Calculated properties

Task: estimate the r2SCAN+rVV10 result for the etch step CF4(g) → CF3 (on 3 W) + F (on 1 W) (CF4 breaking its C-F bond) on clean WC(0001) surface with tungsten termination (0.88 nm² cell).
Answer: F-C separation at the saddle point (bond broken in the reaction) 2.02 angstrom and ν_imag of the transition state (lower bound) 306 cm⁻¹

Task: estimate the r2SCAN+rVV10 result for the etch step CF4(g) → CF3 (on 3 Ni) + F (on 2 Ni) (CF4 breaking its C-F bond) on bare Ni(100) surface (0.96 nm² cell).
Answer: F-C separation at the saddle point (bond broken in the reaction) 1.94 angstrom and ν_imag of the transition state (lower bound) 365 cm⁻¹